Calculated properties

amorphous InGaZnO4, O atom (bonded to 1 Ga and 3 Zn; 3.60 Å from the defect) at an O vacancy holding two H (charge 0; as two H on metals; the missing O was bonded to 1 Ga and 3 Zn; nearest metals Zn at 1.7 Å, Zn at 1.9 Å, Zn at 2.5 Å, Ga at 3.1 Å and In at 3.4 Å)
functional: LAK on r2SCAN geometries
remark: such values missed their lab check; a learned potential made the glass
¹⁷O quadrupolar coupling constant C_Q: -2.38 MHz